Calculated properties

HSE06 hybrid DFT predicts that the H-O pair (H(i)–O(i)) in ferroelectric orthorhombic HfO2 (charge 0, spin 1/2, about C1 symmetry, nucleus: O with 1 O at 2.05 Å and 3 Hf at 2.09 to 2.22 Å, 2.05 Å from the atom with the most spin) (remark: this charge is never the stable one; the electron may be partly the host's own) has a local p-channel spin population (PAW-sphere projection) of 0.359 electrons. RPBE//rev-vdW-DF2 predicts that HCOOH(a) → HCO(a) + OH(a) on Rh(111) precovered with 9.9 × 10¹⁴ CO/cm² (periodic surface cell of 1.01 square nanometres) (remark: the barrier may be too high, as the path starts above the reactants' lowest state; the clean surface's value is doubtful) has a transition-state destabilization relative to the clean surface, both energies referenced to the gas (positive = less stable) of 1.49 eV. r2SCAN meta-GGA predicts that interstitial H diffusion in C54 TiSi2 (path: the lowest for long-range travel along one line) (remark: a rival form or path lies close; not checked against measurements) has a pressure derivative of the migration barrier, dE_m/dP of 1.0 Å3, a strain derivative of the migration barrier for biaxial strain in the (001) plane (tensile positive) of -32 meV/% and a dE_m/dε (uniaxial stress ∥ [100], tensile ε > 0) of -25 meV/%. HSE06 ΔSCF on r²SCAN+rVV10 geometries predicts that an N atom (in C8H21HfN2O2; bonded to 2 C and Hf; one of 2 alike) of the adsorbed product of the step O-Hf(NEtMe)3* + glycol → O-Hf(NEtMe)2(OCH2CH2OH)* + HNEtMe (earlier: Hf(NEtMe)4 binds at O-H and loses NEtMe as HNEtMe) on (101) face of alpha-cristobalite SiO2 carrying 4.9 hydroxyls per square nanometre as single silanols (coverage 0.61 × 10¹⁴ cm⁻²) (remark: not checked against measurements; the product may have lower forms) has a change in N 1s binding energy from its value for N bonded to 2 C and one Hf in tetrakis(ethylmethylamido)hafnium(IV) vapour of 0.23 eV. HSE06 on r²SCAN geometries gives an O atom (bonded to 2 In and 1 Ga; to 3 In and 1 Ga without the defect; 2.88 Å from the defect) at interstitial H (charge -1; as a hydroxyl; nearest metals Zn at 2.4 Å, Ga at 2.4 Å, Ga at 2.5 Å, Ga at 2.6 Å and In at 2.7 Å) in amorphous InGaZnO4 of low density (5.53 g/cm³) (remark: such values missed their lab check; a learned potential made the glass; metals trap two of the electrons, and in HSE06 such forms are almost never as stable as charge +1; includes a lasting rearrangement of the glass) a ¹⁷O quadrupolar coupling constant C_Q of 4.47 MHz. r2SCAN meta-GGA predicts that Y substituting for Si (YSi) in 3C-SiC (F-43m, cubic) (net charge -1 e) has a nearest-neighbor Y–C distance (4 C atoms) of 2.21 angstrom and an Y–C bond-stretching stiffness for each of the 4 C atoms closest to Y of 12.2 eV/Å². transition-state theory on rev-vdW-DF2//r²SCAN+rVV10 predicts that the reaction N-[C3H7Cl2Si]* + Hf(NMe2)4 → N-Hf(NMe2)3* + [C3H7Cl2Si]NMe2 (Hf(NMe2)4 = tetrakis(dimethylamido)hafnium) at a full inhibitor layer of trichloro(propyl)silane (bound by Si(nPr)Cl3 + H* → SiC3H7Cl2* + HCl; 2.6 per nm²) on amorphous Si3N4 with surface densities of 4.3 NH2 and 4.3 NH per nm² (1.16 nm² surface unit cell, gas-phase pressure of 10 Pa) (remark: not checked against measurements; from a constrained structure, not a true saddle; its edge-sharing tetrahedra may be unusually reactive; one patch of a glass that a learned potential made; the slab has a lower form; with estimated vibrations) has a log10 of the first-order rate constant for reaction of the adsorbed species, in s⁻¹, at 250 °C of -45.7. detailed balance with unit sticking on rev-vdW-DF2 gives MoF4 adsorbed on Mo/Si-terminated tetragonal MoSi2(110) (remark: this method missed its lab check on binding energies) a log10 of the desorption rate constant in s⁻¹ at 200 °C of -23.2, a log10 of the desorption rate constant in s⁻¹ at 300 °C of -15.9 and a log10 of the desorption rate constant in s⁻¹ at 400 °C of -10.8.